First-principles data

At the r2SCAN+DMFT at 1200 K with a fixed double counting, paramagnetic, with an assumed rate for phonons level, Fe3Al intermetallic (space group Fm-3m, no. 225) (double counting: fixed, bands: r2scan, kelvin: 1200) shows a DMFT resistivity in the paramagnetic state at 1200 K of 217 μΩ·cm and a S(1200 K) from paramagnetic DMFT of -25 μV/K.